Simulation summary

## cubic ceria, Ce-site Pb
HSE06 results
d_min(Pb–O), q = 0: 2.31 Å
Δr(Pb) from the lattice site, q = 0: 0.00 Å
d_min(Pb–O), q = -2: 2.53 Å
Δr(Pb) from the lattice site, q = -2: 0.00 Å